GaAs(110), with one OH on each top Ga and one H on each top As, surface O atom (bonded to Ga, and to Si of the adsorbate; 0.1 Å below the adsorbate-free surface's top heavy atom) beside the adsorbed product of the step O-H* + SiH3(NiPr2) → O-SiH3* + HNiPr2, coverage 0.74 per nm² by r2SCAN+rVV10 (remark: the surface is metastable, as it has a lower form; the product may have lower forms) -> bonded O–Ga distance 1.82 angstrom, surface–adsorbate O–Si bond length 1.62 angstrom
clean β-Ga$_2$O$_3$(010) surface, surface O atom (bonded to Ga, and to Ta of the adsorbate; level with the adsorbate-free surface's top heavy atom) beside reacted TaCl5 (split into Cl4Ta (on Ga and O) and Cl (on Ga)), adsorbate coverage of 0.73 per nm² by r2SCAN+rVV10 (remark: the surface is metastable, as it has a lower form; other products may be lower) -> bonded O–Ga distance 1.87 angstrom, surface–adsorbate O–Ta bond length 1.85 angstrom